Simulation summary

monoclinic hafnium(IV) oxide, tin–nitrogen defect pair (Sn_Hf–N_i), -1 charge state, on the oxygen site with 3 hafnium neighbors between 2.04 and 2.14 Å by DFT-r2SCAN (remark: such values missed their lab check) -> initial-state O 1s binding-energy shift from the perfect crystal (one atom 1.4 Å from the defect's centre) 0.63 eV, initial-state O 1s binding-energy shift from the perfect crystal (one atom 2.2 Å from the defect's centre) -0.17 eV, initial-state O 1s binding-energy shift from the perfect crystal (one atom 2.5 Å from the defect's centre) -0.30 eV, initial-state O 1s binding-energy shift from the perfect crystal (one atom 2.7 Å from the defect's centre) -0.10 eV, initial-state O 1s binding-energy shift from the perfect crystal (one atom 2.9 Å from the defect's centre) -0.26 eV, initial-state O 1s binding-energy shift from the perfect crystal (one atom 3.1 Å from the defect's centre) -0.04 eV
quartz (silicon(IV) oxide) in P3_221, carbon interstitial (C_i), charge state -2 by DFT-r2SCAN (remark: such values missed their lab check) -> initial-state O 1s binding-energy shift from the perfect crystal (one atom 0.7 Å from the defect's centre) -3.56 eV, initial-state O 1s binding-energy shift from the perfect crystal (one atom 2.7 Å from the defect's centre) -2.44 eV, initial-state O 1s binding-energy shift from the perfect crystal (one atom 2.8 Å from the defect's centre, the lower in value of 2 sorts there) -2.52 eV, initial-state O 1s binding-energy shift from the perfect crystal (one atom 2.8 Å from the defect's centre, the higher in value of 2 sorts there) -1.95 eV, initial-state O 1s binding-energy shift from the perfect crystal (one atom 3.0 Å from the defect's centre, the lower in value of 2 sorts there) -2.45 eV, initial-state O 1s binding-energy shift from the perfect crystal (one atom 3.0 Å from the defect's centre, the higher in value of 2 sorts there) -2.12 eV
hafnium zirconate in Pc, gallium–nitrogen defect pair (Ga_Hf–N_O), -2 charge state, polar o-phase, Hf and Zr ordered on alternate (001) planes, O site with O–Hf = 2.12–2.24 Å (×2) and O–Zr = 2.15–2.26 Å (×2) by DFT-r2SCAN (remark: such values missed their lab check) -> initial-state O 1s binding-energy shift from the perfect crystal (one atom 2.2 Å from the defect's centre) -0.26 eV, initial-state O 1s binding-energy shift from the perfect crystal (one atom 2.3 Å from the defect's centre) -0.56 eV, initial-state O 1s binding-energy shift from the perfect crystal (one atom 2.4 Å from the defect's centre) -0.24 eV, initial-state O 1s binding-energy shift from the perfect crystal (one atom 2.5 Å from the defect's centre) -0.75 eV, initial-state O 1s binding-energy shift from the perfect crystal (one atom 2.8 Å from the defect's centre) -0.27 eV, initial-state O 1s binding-energy shift from the perfect crystal (one atom 2.9 Å from the defect's centre) -0.75 eV
alpha-aluminum(III) oxide in R-3c, germanium–oxygen defect pair (Ge_Al–O_i), charge state -1 by DFT-r2SCAN (remark: such values missed their lab check) -> initial-state O 1s binding-energy shift from the perfect crystal (one atom 3.0 Å from the defect's centre) -1.20 eV, initial-state O 1s binding-energy shift from the perfect crystal (one atom 3.1 Å from the defect's centre) -0.81 eV, initial-state O 1s binding-energy shift from the perfect crystal (one atom 3.2 Å from the defect's centre) -0.76 eV, initial-state O 1s binding-energy shift from the perfect crystal (one atom 3.4 Å from the defect's centre) -0.22 eV, initial-state O 1s binding-energy shift from the perfect crystal (one atom 5.1 Å from the defect's centre, the lower in value of 2 sorts there) -0.72 eV, initial-state O 1s binding-energy shift from the perfect crystal (one atom 5.1 Å from the defect's centre, the higher in value of 2 sorts there) -0.66 eV